Simulation summary

| Compound | Space group | Method | Remark | Result | observed |
|---|---|---|---|---|---|
| CdHgCs2Cl6 | Fm-3m | r2SCAN+rVV10 | - | mass density 4.54 g cm⁻³; energy relative to the most stable decomposition products 7 meV atom⁻¹; atomisation energy per atom 2.83 eV/atom | - |
| GaV12 | I4/m | GGA-PBE | - | volume 13.6 Å³ per atom | - |
| PbRb4O4 | P-42_1c | GGA-PBE | - | volume 24.4 Å³ per atom | - |
| Mn2SrSb2 | I4_1md | r²SCAN | - | mass density 5.16 g cm⁻³; atomisation energy per atom 3.33 eV/atom | - |
| BeFeRbAs2 | Pmmn | r2SCAN+rVV10 | - | enthalpy of formation -0.39 eV/atom | - |
| CaAlZrF9 | P1 | HSE | - | magnetic moment per atom 0.00 μB/atom | - |
| Hg2K2O3 | Pmmn | r²SCAN | - | enthalpy of formation -0.91 eV/atom | - |
| Tb4AsTe3 | I4/mmm | r2SCAN+rVV10 | - | mass density 8.10 g cm⁻³; energy relative to the most stable decomposition products 46 meV atom⁻¹; density of states at the Fermi level 0.39 per eV per atom | - |
| orthorhombic bismuth metasilicate | Cmc2_1 | r²SCAN | - | magnetic moment per atom 0.00 μB/atom | - |
| W5TaB2H | Amm2 | r²SCAN | - | calculated VBM–CBM gap 0.00 eV | - |
| molybdenum mononitride | P-6m2 | r²SCAN | - | enthalpy of formation -0.46 eV/atom | MoN (phase not stated): formation enthalpy = -17 kcal/mol |
| lithium tetrabromopalladate(II) | I4/m | r²SCAN | - | mass density 4.01 g cm⁻³; energy relative to the most stable decomposition products 44 meV atom⁻¹; atomisation energy per atom 2.93 eV/atom | - |
| Mn3Pb2Ge2O12 | R-3 | r2SCAN+rVV10 | the magnetic order is undecided | max. atomic moment 2.63 Bohr magnetons; spontaneous magnetization 0.00 T; lowest energy among non-FM spin configurations, referenced to FM 0.0 meV per magnetic atom | - |
| In4Rb2O7 | P-31m | r²SCAN | - | magnetic moment per atom 0.00 μB/atom | - |
| MoCoBa2O6 | Fm-3m | r2SCAN+U | - | mass density 6.56 g cm⁻³; energy relative to the most stable decomposition products -36 meV atom⁻¹ | - |
| Na2IrO4 | Pbam | r²SCAN | - | volume 12.1 Å³ per atom | - |